DFT results

| crystal | system | method | remark | result |
|---|---|---|---|---|
| amorphous phase of In-Ga-Zn-O with 2:3:1 cation stoichiometry | O atom (bonded to 1 In, 1 Ga and 1 Zn; 2.56 Å from the defect) at an O vacancy holding two H (charge 0; as two H on metals; the missing O was bonded to 2 In and 1 Ga; nearest metals Ga at 1.8 Å, In at 2.1 Å, In at 2.5 Å, Ga at 3.0 Å and Zn at 3.0 Å) | LAK on r2SCAN geometries | such values missed their lab check; a learned potential made the glass | quadrupole coupling C_Q of ¹⁷O 5.12 MHz |
| amorphous phase of In-Ga-Zn-O with 1:3:2 cation stoichiometry | O atom (bonded to 1 Ga and 2 Zn; 3.28 Å from the defect) at interstitial H (charge +1; as a hydroxyl; nearest metals Ga at 2.3 Å, Zn at 2.4 Å, Zn at 2.4 Å, Ga at 2.7 Å and Zn at 2.7 Å) | LAK on r2SCAN geometries | such values missed their lab check; a learned potential made the glass | quadrupole coupling C_Q of ¹⁷O 5.02 MHz |
| amorphous In-Ga oxide (In:Ga = 3:1) | O atom (bonded to 1 In and 2 Ga at 1.84 to 2.17 Å), defect-free, quenched sample 7 | r2SCAN | such values missed their lab check; a learned potential made the glass | quadrupole coupling C_Q of ¹⁷O 5.77 MHz; field-gradient asymmetry η 0.34 |
| amorphous In-Ga-Zn oxide (In:Ga:Zn = 1:2:1) | O atom (bonded to 1 In and 2 Ga; 3.13 Å from the defect) at an O vacancy (charge +2; the missing O was bonded to 1 In, 1 Ga and 1 Zn; nearest metals Zn at 2.4 Å, Ga at 2.8 Å, In at 2.9 Å, Ga at 3.1 Å and Ga at 3.2 Å) | LAK on r2SCAN geometries | such values missed their lab check; a learned potential made the glass | quadrupole coupling C_Q of ¹⁷O 6.03 MHz |
| amorphous phase of In-Ga-Zn-O with 1:4:1 cation stoichiometry | O atom (bonded to 2 In and 1 Zn at 1.91 to 2.19 Å), defect-free, quenched sample 4 | r2SCAN | such values missed their lab check; a learned potential made the glass | quadrupole coupling C_Q of ¹⁷O 5.45 MHz; field-gradient asymmetry η 0.49 |
| amorphous ternary oxide containing gallium and zinc in a mole ratio of 1 to 1 | O atom (bonded to 2 Ga and 1 Zn; 3.51 Å from the defect) at interstitial H (charge +1; as a hydroxyl; nearest metals Zn at 2.5 Å, Ga at 2.5 Å, Ga at 2.5 Å, Ga at 2.6 Å and Zn at 2.8 Å) | HSE06 on r2SCAN geometries | such values missed their lab check; a learned potential made the glass; includes a lasting rearrangement of the glass | quadrupole coupling C_Q of ¹⁷O 5.53 MHz |
| amorphous In-Ga-Zn oxide (In:Ga:Zn = 2:1:2) | O atom (bonded to 2 Ga and 1 Zn at 1.83 to 1.96 Å), defect-free, quenched sample 7 | HSE06 on r2SCAN geometries | such values missed their lab check; a learned potential made the glass | quadrupole coupling C_Q of ¹⁷O 5.10 MHz |
| amorphous ternary oxide containing gallium and zinc in a mole ratio of 5 to 1 | O atom (bonded to 2 Ga and 1 Zn; 3.78 Å from the defect) at an O vacancy holding two H (charge 0; as two H on metals; the missing O was bonded to 3 Ga; nearest metals Ga at 1.9 Å, Ga at 2.1 Å, Ga at 2.6 Å, Ga at 3.0 Å and Ga at 3.4 Å) | r2SCAN | such values missed their lab check; a learned potential made the glass; the sign means little, as η is near 1 | quadrupole coupling C_Q of ¹⁷O 4.37 MHz; field-gradient asymmetry η 0.99 |
| amorphous ternary oxide containing indium and gallium in a mole ratio of 1 to 5 | O atom (bonded to 3 Ga; 3.41 Å from the defect) at interstitial H (charge -1; as a hydroxyl; nearest metals Ga at 2.6 Å, In at 2.7 Å, Ga at 2.8 Å, Ga at 3.1 Å and Ga at 3.2 Å) | LAK on r2SCAN geometries | such values missed their lab check; a learned potential made the glass; metals trap two of the electrons, and in HSE06 such forms are almost never as stable as charge +1; includes a lasting rearrangement of the glass | quadrupole coupling C_Q of ¹⁷O 5.69 MHz |
| amorphous ternary oxide containing indium and gallium in a mole ratio of 2 to 1 | O atom (bonded to 2 In and 2 Ga; 3.44 Å from the defect) at interstitial H (charge -1; as a hydroxyl; nearest metals Ga at 2.6 Å, In at 2.7 Å, In at 2.7 Å, In at 2.8 Å and Ga at 3.0 Å) | r2SCAN | such values missed their lab check; a learned potential made the glass; it may ionize in a larger cell; metals trap two of the electrons, and in HSE06 such forms are almost never as stable as charge +1 | quadrupole coupling C_Q of ¹⁷O 1.95 MHz; field-gradient asymmetry η 0.75 |
| amorphous In-Zn oxide (In:Zn = 5:1) | O atom (bonded to 3 In; to 4 In without the defect; 3.80 Å from the defect) at an O vacancy holding two H (charge +2; as one H on metal and a hydroxyl; the missing O was bonded to 3 In; nearest metals In at 2.0 Å, In at 2.3 Å, In at 2.7 Å, Zn at 2.8 Å and In at 3.5 Å) | r2SCAN | such values missed their lab check; a learned potential made the glass | quadrupole coupling C_Q of ¹⁷O 2.60 MHz; field-gradient asymmetry η 0.71 |
| amorphous In-Zn oxide (In:Zn = 1:5) | O atom (bonded to 4 Zn; 3.12 Å from the defect) at an O vacancy (charge +2; the missing O was bonded to 4 Zn; nearest metals Zn at 2.2 Å, Zn at 2.2 Å, Zn at 2.3 Å, Zn at 2.6 Å and In at 2.9 Å) | LAK on r2SCAN geometries | such values missed their lab check; a learned potential made the glass | quadrupole coupling C_Q of ¹⁷O 1.83 MHz |
| amorphous Ga2O3 | O atom (bonded to 3 Ga; 2.98 Å from the defect) at an O vacancy (charge 0; the missing O was bonded to 3 Ga; nearest metals Ga at 1.4 Å, Ga at 1.7 Å, Ga at 2.3 Å, Ga at 3.0 Å and Ga at 3.6 Å) | r2SCAN | such values missed their lab check; a learned potential made the glass | quadrupole coupling C_Q of ¹⁷O 4.39 MHz; field-gradient asymmetry η 0.10 |
| amorphous phase of In-Ga-Zn-O with 5:1:6 cation stoichiometry | O atom (bonded to 2 In and 2 Zn; 3.44 Å from the defect) at an O vacancy with one H 2.4 Å away (charge -1; as H on metal; the missing O was bonded to 1 In and 2 Zn; the metals nearest to the vacant site are Zn at 1.5 Å, Zn at 1.6 Å, In at 2.4 Å, Zn at 2.8 Å and Zn at 2.9 Å) | HSE06 on r2SCAN geometries | such values missed their lab check; a learned potential made the glass; it may ionize in a larger cell; metals trap two of the electrons, and in HSE06 such forms are almost never as stable as charge +1 | quadrupole coupling C_Q of ¹⁷O 1.49 MHz |
| amorphous phase of In-Ga-Zn-O with 3:1:2 cation stoichiometry | O atom (bonded to 2 In and 2 Ga; 3.92 Å from the defect) at an O vacancy holding two H (charge +2; as one H on metal and a hydroxyl; the missing O was bonded to 4 In; nearest metals In at 2.1 Å, In at 2.3 Å, In at 2.3 Å, In at 2.6 Å and Ga at 3.5 Å) | HSE06 on r2SCAN geometries | such values missed their lab check; a learned potential made the glass | quadrupole coupling C_Q of ¹⁷O -2.53 MHz |
| amorphous ternary oxide containing indium and gallium in a mole ratio of 1 to 2 | O atom (bonded to 1 In and 2 Ga at 1.87 to 2.11 Å), defect-free, quenched sample 7 | r2SCAN | such values missed their lab check; a learned potential made the glass | quadrupole coupling C_Q of ¹⁷O 5.17 MHz; field-gradient asymmetry η 0.73 |